Simulation summary

Crystal, Case, Functional, Remark, "Removal energy of the most easily removed site found, with surface species providing any ligands [eV]"
restructured a-SiO2 with F after adsorption of 4.1 HF molecules per nm², "removal of one surface atom as SiF4(g), 1.45 nm² slab cell", r2SCAN+rVV10, "not checked against measurements; a rebuilt layer, which a real surface needn't reach; an upper bound; one patch of a glass that a learned potential made", 1.88
"rearranged form of fluorinated hexagonal La2O3(0001), with F, after adsorbing 0.8 HF per nm²", "removal of one surface atom as LaF3(g), 1.20 nm² cell", RPBE//r2SCAN+rVV10, "not checked against measurements; a rebuilt layer, which a real surface needn't reach; an upper bound", 3.66
"4H-SiC(0001), with one H on each top Si atom, after replacing 12.2 H per nm² by I", "removal of one surface atom as CI4(g), 0.98 nm² cell", HSE06//r2SCAN+rVV10, "not checked against measurements; a rebuilt layer, which a real surface needn't reach; an upper bound; on the hexagonally stacked one of this polytype's two terraces", 2.95
"initially bare Au(100), after adsorbing 17.8 Cl per nm²", "removal of one surface atom as AuCl2(g), 1.34 nm² cell", RPBE//r2SCAN+rVV10, "not checked against measurements; a lower structure may exist; a rebuilt layer, which a real surface needn't reach; an upper bound", -0.18
"SrO-terminated tetragonal SrTiO3 (001), originally clean, after adsorbing 2.5 HCl per square nanometre", "removal of one surface atom as SrCl2(g), 1.21 nm² slab cell", RPBE//r2SCAN+rVV10, not checked against measurements; an upper bound, 2.79
"dimer-reconstructed Ge(100)-(2×1) surface, each dimer atom capped by one H, after uptake of 3.1 HCl nm⁻²", "removal of one surface atom as GeHCl2(g), 1.28 nm² slab cell", rev-vdW-DF2//r2SCAN+rVV10, "not checked against measurements; a rebuilt layer, which a real surface needn't reach; an upper bound", 2.56
"initially adsorbate-free p(2×2) buckled-dimer Si0.5Ge0.5(100), bearing 9.8 adsorbed Br atoms per nm²", "removal of one surface atom as SiBr4(g), 1.23 nm² slab cell", rev-vdW-DF2//r2SCAN+rVV10, "not checked against measurements; a rebuilt layer, which a real surface needn't reach; an upper bound; one random arrangement of the alloy", 1.46
clean GaAs(110) surface after uptake of 11.8 Br atoms/nm², "removal of one surface atom as GaBr3(g), 1.35 nm² slab cell", HSE06//r2SCAN+rVV10, "not checked against measurements; a rebuilt layer, which a real surface needn't reach; an upper bound", 0.22
"AlN(10-10) with one F on each top Al and one H on each top N, after 3.2 N per nm² are each replaced by 3 F", "removal of one surface atom as AlF3(g), 0.93 nm² slab cell", r2SCAN+rVV10, "not checked against measurements; a rebuilt layer, which a real surface needn't reach; an upper bound", 2.50
reconstructed clean β-Si3N4(0001) surface after adsorption of 9.3 Cl/nm², "removal of one surface atom as SiCl4(g), 1.50 nm² slab cell", rev-vdW-DF2//r2SCAN+rVV10, "not checked against measurements; a rebuilt layer, which a real surface needn't reach; an upper bound", 1.70
initially bare cubic TaN(100) with 2.6 N per nm² removed and 3 F put in place of each, "removal of one surface atom as NF3(g), 0.77 nm² slab cell", r2SCAN+rVV10, not checked against measurements; an upper bound; r2SCAN+rVV10's magnetism here may be an artefact; the starting surface has a lower form, 14.47
"fluorinated monoclinic HfO2(001), with 7.6 bridging F per nm², after adsorbing 3.8 HF per nm²", "removal of one surface atom as H2O(g), 1.05 nm² slab cell", rev-vdW-DF2//r2SCAN+rVV10, not checked against measurements; an upper bound; the starting surface has a lower form, 1.76
"bare Ag(111) following sulfur adsorption, 3.5 × 10¹⁴ cm⁻² S added", "removal of one surface atom as Ag(g), 0.86 nm² slab cell", rev-vdW-DF2//r2SCAN+rVV10, not checked against measurements; an upper bound, 2.93
"initially bare ZrN(100), after adsorbing 7.2 O per nm²", "removal of one surface atom as Zr(g), 0.84 nm² cell", rev-vdW-DF2//r2SCAN+rVV10, "not checked against measurements; a rebuilt layer, which a real surface needn't reach; an upper bound; the slab may be too thin", 11.19
"hydroxylated bixbyite Y2O3(111), with 3.1 bridging OH per nm², after adsorbing 1.0 HF per nm²", "removal of one surface atom as H2O(g), 1.94 nm² cell", rev-vdW-DF2//r2SCAN+rVV10, "not checked against measurements; a rebuilt layer, which a real surface needn't reach; an upper bound", 1.78
"bare Nb(110) following hydrogen adsorption, 26.1 × 10¹⁴ cm⁻² H added", "removal of one surface atom as Nb(g), 0.92 nm² slab cell", r2SCAN+rVV10, not checked against measurements; an upper bound, 8.66